Relaxed structures from a DFT study of B on Si's site at the C core of the 30° Shockley partial in SiC (F-43m)

They can include metastable forms and reference structures, such as a clean host or a free molecule. Learned potentials proposed many of the starting structures, and made any amorphous part.

The defect in the dipole's cell (BC288Si287, charge +1), relaxed in r2SCAN:
576
Lattice="16.4965 -15.1155 0.7512 15.6266 15.1155 -0.6638 0 0 12.3218" pbc="T T T"
C 9.609 7.219 -0.278
Si 20.342 5.347 -0.165
C 20.324 7.228 -0.167
Si 11.405 7.849 -0.192
Si 22.094 7.858 -0.22
C 11.424 9.744 -0.169
Si 18.619 2.831 -0.083
C 13.223 4.707 -0.148
C 18.574 4.716 -0.124
Si 15.006 5.337 -0.125
C 14.987 7.223 -0.132
Si 16.767 7.85 -0.125
C 16.771 9.737 -0.098
Si 13.219 10.369 -0.106
Si 18.545 10.362 -0.112
C 18.563 12.249 -0.055
C 13.267 12.261 -0.034
Si 15.063 12.898 -0.011
Si 9.981 -2.23 0.176
Si 20.634 -2.188 0.174
C 22.522 -5.338 0.313
C 24.322 -2.762 0.332
Si 8.263 -4.828 0.379
Si 24.316 -4.684 0.384
C 8.288 -3.006 0.391
C 6.468 -5.388 0.467
Si 4.689 -2.235 0.579
Si 26.149 -2.174 0.653
C 4.7 -0.325 0.706
Si 3.008 0.331 0.758
C 31.68 -0.32 0.851
Si 29.924 0.319 0.901
C 3.235 2.215 0.917
C 26.303 -0.286 0.957
Si 5.056 2.829 0.983
Si 26.523 2.896 1.139
C 5.101 4.712 1.056
C 26.545 4.768 1.172
Si 6.912 5.301 1.176
Si 8.71 7.867 1.236
C 7.268 -0.549 1.327
C 8.761 2.122 1.312
C 24.752 2.349 1.258
C 10.519 4.689 1.321
Si 22.995 5.387 1.29
C 22.985 7.257 1.302
Si 10.563 2.8 1.377
Si 21.272 2.845 1.401
C 15.902 4.709 1.424
C 21.236 4.73 1.367
Si 12.313 5.329 1.376
Si 17.678 5.338 1.416
C 12.303 7.22 1.362
C 17.658 7.224 1.41
Si 14.092 7.849 1.405
Si 19.432 7.848 1.384
C 14.105 9.74 1.434
C 19.429 9.732 1.408
C 23.088 -0.31 1.489
Si 8.985 0.263 1.472
Si 19.6 0.32 1.546
C 14.176 2.194 1.463
C 19.516 2.205 1.462
Si 15.952 2.824 1.467
Si 15.889 10.368 1.453
C 15.929 12.259 1.518
Si 17.71 12.895 1.513
C 12.476 -0.325 1.568
C 17.842 -0.318 1.574
Si 14.258 0.311 1.553
Si 24.727 0.529 1.592
C 14.4 -12.9 1.696
Si 16.182 -12.268 1.675
C 16.231 -10.379 1.732
Si 18.016 -9.751 1.743
C 14.446 -5.344 1.747
Si 16.221 -4.718 1.732
C 16.172 -2.832 1.678
Si 12.602 -2.209 1.684
Si 17.943 -2.202 1.676
Si 12.69 -9.734 1.781
C 12.69 -7.852 1.798
C 18.032 -7.862 1.763
Si 14.465 -7.229 1.764
Si 19.82 -7.237 1.797
C 19.812 -5.347 1.776
Si 10.886 -4.726 1.806
Si 21.6 -4.714 1.824
C 10.843 -2.831 1.75
C 21.558 -2.825 1.759
Si 23.335 -2.16 1.783
C 23.42 -7.9 1.91
Si 9.139 -7.253 1.903
C 9.128 -5.384 1.92
Si 7.371 -2.368 1.899
C 25.221 -5.336 1.961
Si 5.573 -4.772 2.023
Si 27.026 -4.729 2.111
C 5.586 -2.89 2.062
C 27.066 -2.835 2.189
Si 5.732 0.296 2.19
Si 28.882 -2.216 2.266
C 2.177 -0.324 2.295
Si 0.429 0.319 2.337
C 29.029 -0.321 2.42
Si 27.295 0.325 2.507
C 5.977 2.159 2.519
C 27.378 2.227 2.649
Si 25.662 5.386 2.736
Si 7.811 2.741 2.783
Si 23.891 2.948 2.827
C 7.813 4.655 2.76
C 23.877 4.802 2.819
Si 9.606 5.317 2.836
C 9.609 7.223 2.804
C 22.164 2.225 2.941
C 13.218 4.704 2.933
Si 20.343 5.348 2.915
C 14.987 7.223 2.948
C 20.324 7.231 2.913
Si 11.404 7.853 2.89
Si 22.094 7.863 2.859
C 11.421 9.748 2.913
Si 22.224 0.332 3.039
C 11.476 2.181 2.954
C 16.854 2.197 3.017
Si 13.265 2.819 2.983
Si 18.619 2.83 2.996
C 18.574 4.715 2.955
Si 15.003 5.335 2.956
Si 16.769 7.851 2.955
C 16.777 9.74 2.982
Si 13.215 10.371 2.977
Si 18.555 10.366 2.968
C 18.595 12.259 3.021
C 9.76 -0.349 3.149
C 15.173 -0.319 3.103
C 20.485 -0.311 3.113
Si 11.567 0.302 3.098
Si 16.937 0.312 3.095
C 13.258 12.263 3.051
Si 15.053 12.898 3.073
C 17.057 -12.902 3.205
Si 18.85 -12.269 3.219
C 13.504 -2.835 3.228
C 18.854 -2.832 3.242
Si 15.268 -2.204 3.201
Si 13.527 -12.263 3.256
C 13.566 -10.372 3.306
C 18.906 -10.381 3.284
Si 20.702 -9.76 3.338
Si 15.346 -9.746 3.282
C 15.354 -7.858 3.3
Si 11.802 -7.23 3.349
Si 17.136 -7.232 3.299
C 11.783 -5.347 3.335
C 17.121 -5.345 3.282
Si 13.552 -4.719 3.285
Si 18.903 -4.719 3.298
Si 9.948 -2.223 3.299
Si 20.63 -2.195 3.259
C 10.033 -7.864 3.416
C 20.723 -7.866 3.351
Si 22.52 -7.245 3.424
C 22.524 -5.335 3.392
C 24.332 -2.752 3.408
C 6.456 -5.374 3.546
Si 8.223 -4.754 3.469
Si 24.319 -4.68 3.463
C 8.189 -2.836 3.483
Si 4.756 -2.243 3.652
Si 26.179 -2.186 3.731
C 4.918 -0.349 3.757
Si 3.124 0.309 3.83
C 31.651 -0.322 3.94
C 26.419 -0.318 4.049
Si 29.902 0.32 3.993
Si 24.773 0.528 3.958
C 3.254 2.202 3.995
Si 5.063 2.819 4.061
C 5.103 4.711 4.132
Si 26.537 2.904 4.225
C 24.781 2.343 4.344
C 26.551 4.774 4.255
Si 6.907 5.318 4.261
Si 8.71 7.872 4.316
C 8.748 2.126 4.405
C 10.518 4.691 4.404
C 21.234 4.731 4.447
Si 22.993 5.391 4.377
C 12.304 7.221 4.442
C 22.983 7.259 4.382
C 14.182 2.196 4.539
C 19.512 2.206 4.542
Si 10.552 2.798 4.462
Si 15.954 2.826 4.545
Si 21.268 2.847 4.484
C 15.905 4.711 4.503
Si 12.313 5.33 4.457
Si 17.679 5.339 4.496
C 17.658 7.223 4.49
Si 19.432 7.848 4.465
Si 14.093 7.85 4.485
C 14.107 9.74 4.513
C 19.429 9.73 4.492
Si 15.892 10.369 4.532
C 12.519 -0.326 4.634
C 23.196 -0.273 4.594
Si 14.277 0.311 4.623
Si 19.587 0.32 4.633
C 15.934 12.26 4.592
Si 17.718 12.897 4.583
C 17.832 -0.317 4.654
C 14.393 -12.9 4.777
Si 16.177 -12.267 4.757
C 16.229 -10.378 4.813
Si 18.015 -9.748 4.824
C 18.033 -7.859 4.843
Si 14.465 -7.227 4.845
C 14.444 -5.342 4.829
Si 16.219 -4.717 4.813
C 10.854 -2.852 4.826
C 16.168 -2.831 4.758
C 21.575 -2.812 4.839
Si 12.609 -2.21 4.758
Si 17.939 -2.202 4.757
Si 8.916 0.264 4.795
Si 12.693 -9.729 4.864
C 12.69 -7.847 4.881
Si 19.822 -7.234 4.878
C 19.816 -5.342 4.856
Si 10.89 -4.734 4.882
Si 21.606 -4.707 4.905
Si 23.364 -2.142 4.87
C 23.418 -7.89 4.993
Si 9.137 -7.252 4.966
C 9.128 -5.384 4.968
C 25.22 -5.332 5.042
Si 5.572 -4.77 5.114
Si 7.334 -2.298 5.124
Si 27.025 -4.727 5.197
C 5.576 -2.9 5.169
C 27.061 -2.835 5.283
C 2.195 -0.322 5.341
Si 28.876 -2.209 5.355
Si 0.442 0.318 5.395
Si 5.713 0.296 5.393
C 29.004 -0.315 5.524
Si 27.248 0.337 5.607
C 5.955 2.18 5.609
C 7.338 -0.486 5.684
C 27.377 2.232 5.735
C 7.81 4.671 5.842
Si 25.657 5.391 5.817
Si 7.799 2.764 5.864
Si 23.896 2.908 5.896
C 23.881 4.782 5.895
Si 9.607 5.325 5.916
C 9.61 7.229 5.884
Si 22.093 7.862 5.94
C 11.504 2.189 6.03
C 22.16 2.227 6.016
C 13.226 4.713 6.013
C 18.574 4.716 6.036
Si 15.008 5.34 6.036
Si 20.343 5.348 5.996
C 14.99 7.226 6.029
C 20.324 7.229 5.994
Si 11.407 7.855 5.969
Si 16.769 7.852 6.035
C 11.425 9.748 5.992
Si 18.549 10.363 6.047
Si 22.257 0.344 6.101
C 16.856 2.199 6.098
Si 13.278 2.829 6.059
Si 18.62 2.832 6.077
C 16.774 9.739 6.063
Si 13.221 10.372 6.056
C 18.571 12.25 6.103
C 13.269 12.263 6.129
C 9.973 -0.357 6.249
C 15.174 -0.317 6.189
C 20.501 -0.304 6.176
Si 11.669 0.305 6.173
Si 16.937 0.313 6.179
Si 15.066 12.899 6.151
C 17.06 -12.902 6.281
Si 13.526 -12.263 6.34
Si 18.854 -12.271 6.294
C 13.5 -2.831 6.312
C 18.857 -2.829 6.319
Si 15.266 -2.202 6.284
Si 20.633 -2.188 6.334
C 13.567 -10.372 6.387
C 18.907 -10.382 6.36
Si 20.703 -9.764 6.416
Si 15.346 -9.746 6.363
C 15.356 -7.858 6.381
C 20.723 -7.868 6.432
Si 11.798 -7.224 6.433
Si 17.137 -7.231 6.379
C 11.775 -5.339 6.424
C 17.122 -5.344 6.361
Si 13.548 -4.716 6.368
Si 18.904 -4.717 6.378
Si 9.989 -2.244 6.383
C 10.024 -7.847 6.499
Si 22.518 -7.244 6.508
C 22.522 -5.336 6.475
Si 8.253 -4.811 6.538
Si 24.316 -4.683 6.546
C 8.275 -2.989 6.538
C 24.322 -2.761 6.493
C 6.465 -5.386 6.626
Si 4.706 -2.231 6.728
Si 26.149 -2.174 6.814
C 4.737 -0.335 6.846
Si 3.047 0.323 6.92
C 31.682 -0.32 7.015
C 26.303 -0.285 7.118
Si 29.926 0.319 7.063
C 3.237 2.213 7.08
Si 5.058 2.824 7.139
C 5.1 4.713 7.22
Si 26.523 2.896 7.3
C 26.545 4.769 7.334
Si 6.908 5.311 7.349
C 7.382 -0.489 7.43
C 24.752 2.35 7.419
Si 8.711 7.871 7.399
C 8.795 2.153 7.457
Si 10.577 2.819 7.53
C 10.531 4.705 7.481
C 21.237 4.733 7.528
Si 12.32 5.339 7.536
Si 22.996 5.392 7.452
C 12.308 7.227 7.523
C 22.985 7.264 7.464
Si 19.436 7.854 7.545
C 23.087 -0.309 7.65
C 14.188 2.2 7.621
C 19.517 2.207 7.623
Si 15.959 2.83 7.627
Si 21.273 2.848 7.562
C 15.908 4.715 7.584
Si 17.682 5.343 7.576
C 17.662 7.227 7.571
Si 14.096 7.854 7.566
C 14.109 9.744 7.596
C 19.436 9.737 7.569
Si 15.894 10.371 7.614
C 12.539 -0.32 7.744
C 17.844 -0.316 7.734
Si 9.021 0.292 7.72
Si 14.292 0.316 7.722
Si 19.601 0.321 7.706
C 15.937 12.262 7.679
Si 17.722 12.897 7.67
Si 16.182 -12.269 7.837
C 16.173 -2.831 7.837
Si 17.944 -2.201 7.836
Si 24.726 0.53 7.753
C 14.401 -12.9 7.857
C 16.231 -10.379 7.894
Si 18.016 -9.751 7.904
Si 12.69 -9.734 7.942
C 18.032 -7.862 7.924
Si 14.466 -7.228 7.924
C 14.447 -5.343 7.907
C 19.812 -5.346 7.937
Si 16.222 -4.717 7.892
C 10.852 -2.827 7.943
C 21.557 -2.824 7.92
Si 12.615 -2.204 7.852
Si 23.334 -2.159 7.943
C 12.691 -7.852 7.958
Si 19.82 -7.237 7.959
Si 10.889 -4.718 7.98
Si 21.599 -4.713 7.986
Si 7.364 -2.285 8.015
C 23.419 -7.893 8.079
Si 9.137 -7.24 8.066
C 9.126 -5.364 8.082
C 25.222 -5.333 8.123
Si 5.579 -4.756 8.181
C 5.598 -2.881 8.219
Si 27.027 -4.727 8.272
C 27.066 -2.834 8.35
Si 5.808 0.281 8.291
Si 28.883 -2.215 8.427
C 2.193 -0.324 8.453
Si 0.44 0.318 8.497
C 29.028 -0.321 8.581
Si 27.295 0.325 8.668
C 5.995 2.153 8.669
C 27.378 2.227 8.81
Si 7.838 2.714 8.936
C 7.823 4.642 8.929
Si 25.662 5.388 8.896
Si 23.891 2.95 8.988
C 23.878 4.804 8.98
Si 9.61 5.316 8.994
C 9.61 7.223 8.965
Si 11.405 7.853 9.05
Si 22.099 7.874 9.021
C 11.503 2.194 9.109
C 22.164 2.227 9.102
Si 13.282 2.83 9.139
C 13.227 4.713 9.093
C 18.578 4.72 9.116
Si 15.009 5.341 9.117
Si 20.346 5.353 9.076
C 14.992 7.228 9.109
C 20.328 7.238 9.074
Si 16.773 7.855 9.115
C 11.422 9.749 9.074
C 16.783 9.745 9.143
Si 13.217 10.372 9.137
Si 18.563 10.372 9.126
Si 22.224 0.333 9.2
C 16.859 2.201 9.179
Si 18.623 2.834 9.158
C 13.26 12.264 9.211
C 18.611 12.266 9.185
Si 15.056 12.899 9.232
C 15.193 -0.317 9.274
C 20.485 -0.309 9.275
Si 11.633 0.318 9.252
Si 16.948 0.315 9.261
C 17.06 -12.902 9.367
Si 13.527 -12.263 9.416
Si 18.854 -12.271 9.376
C 18.906 -10.382 9.446
Si 15.346 -9.746 9.443
C 17.121 -5.344 9.443
Si 13.557 -4.72 9.448
C 13.515 -2.836 9.392
C 18.854 -2.831 9.403
Si 15.277 -2.203 9.365
Si 20.63 -2.194 9.42
C 9.828 -0.274 9.392
C 13.567 -10.373 9.466
Si 20.702 -9.761 9.498
C 15.355 -7.858 9.461
C 20.723 -7.866 9.514
Si 11.804 -7.231 9.51
Si 17.136 -7.232 9.46
C 11.788 -5.351 9.498
Si 18.903 -4.718 9.459
Si 9.964 -2.17 9.486
C 10.034 -7.86 9.575
Si 22.519 -7.243 9.589
C 22.524 -5.333 9.555
Si 8.226 -4.721 9.627
Si 24.319 -4.679 9.625
C 8.192 -2.771 9.637
C 24.331 -2.751 9.569
C 6.463 -5.357 9.709
Si 4.776 -2.232 9.803
Si 26.179 -2.186 9.892
C 4.965 -0.341 9.906
Si 3.14 0.309 9.98
C 31.652 -0.321 10.097
Si 24.773 0.528 10.119
C 26.418 -0.318 10.21
Si 29.903 0.32 10.152
C 3.265 2.201 10.154
Si 5.074 2.818 10.199
C 5.108 4.707 10.292
Si 26.537 2.903 10.385
C 26.551 4.774 10.415
Si 6.914 5.306 10.422
C 24.781 2.343 10.505
Si 22.994 5.393 10.538
C 22.985 7.263 10.543
Si 8.71 7.868 10.477
C 8.793 1.972 10.574
Si 10.577 2.785 10.621
Si 21.269 2.848 10.645
C 10.516 4.679 10.563
C 21.235 4.733 10.608
Si 12.315 5.325 10.617
C 12.302 7.217 10.603
Si 14.093 7.849 10.645
Si 19.437 7.853 10.627
B 9.337 0.422 10.736
C 14.186 2.198 10.702
C 19.513 2.207 10.704
Si 15.958 2.828 10.707
C 15.907 4.714 10.665
Si 17.682 5.342 10.657
C 17.662 7.228 10.652
C 14.107 9.74 10.674
C 19.435 9.74 10.655
Si 15.893 10.369 10.692
Si 17.719 12.897 10.741
C 12.535 -0.325 10.801
C 17.836 -0.316 10.821
C 23.196 -0.273 10.756
Si 14.29 0.312 10.792
Si 19.59 0.321 10.797
C 15.936 12.26 10.752
C 14.394 -12.9 10.938
Si 16.177 -12.267 10.917
C 16.172 -2.832 10.922
Si 12.621 -2.211 10.919
Si 17.942 -2.201 10.92
C 16.229 -10.377 10.974
Si 12.694 -9.731 11.024
Si 18.014 -9.747 10.984
C 18.032 -7.859 11.004
C 12.693 -7.85 11.041
Si 14.467 -7.228 11.006
Si 19.821 -7.234 11.039
C 14.447 -5.343 10.991
C 19.816 -5.342 11.018
Si 10.896 -4.736 11.04
Si 16.222 -4.717 10.975
C 10.867 -2.856 10.982
C 21.574 -2.811 11
Si 23.363 -2.141 11.031
Si 9.138 -7.248 11.123
C 9.13 -5.376 11.123
Si 21.606 -4.706 11.066
C 23.42 -7.897 11.155
C 25.22 -5.335 11.203
Si 5.583 -4.766 11.279
C 5.584 -2.874 11.344
Si 7.374 -2.313 11.302
Si 27.024 -4.729 11.358
C 27.061 -2.836 11.443
Si 28.875 -2.21 11.515
C 2.195 -0.32 11.492
Si 0.44 0.318 11.549
Si 5.65 0.346 11.56
C 29.004 -0.315 11.683
Si 27.248 0.337 11.768
C 5.97 2.185 11.766
C 27.377 2.231 11.895
Si 7.835 2.702 12.008
C 7.82 4.631 11.991
Si 25.657 5.389 11.976
Si 23.896 2.907 12.056
C 23.881 4.781 12.054
Si 9.605 5.311 12.075
C 7.067 -0.635 12.211
C 9.829 -0.311 12.211
C 11.5 2.184 12.195
C 22.161 2.227 12.177
Si 13.277 2.824 12.223
C 20.503 -0.304 12.339
Si 11.617 0.303 12.298
Si 16.936 0.313 12.344
Si 22.258 0.344 12.263
C 16.854 2.198 12.261
C 17.062 -12.902 12.44
Si 15.268 -2.204 12.447
C 15.171 -0.318 12.357
Si 13.526 -12.264 12.5
Si 18.856 -12.269 12.45
C 13.567 -10.373 12.548
C 18.907 -10.381 12.519
Si 15.346 -9.746 12.524
C 15.356 -7.858 12.542
Si 17.136 -7.232 12.541
C 17.123 -5.345 12.523
Si 13.551 -4.719 12.529
Si 18.904 -4.717 12.54
C 13.502 -2.833 12.475
C 18.858 -2.83 12.481
Si 20.703 -9.765 12.574
C 20.723 -7.87 12.592
Si 11.8 -7.229 12.592
C 11.778 -5.346 12.58
C 10.025 -7.85 12.655
Si 22.519 -7.247 12.666
